Y2Zr2O7 (space group P-1)
functional: r²SCAN
remark: without LO-TO splitting
highest optical phonon frequency at Γ: 706 cm^-1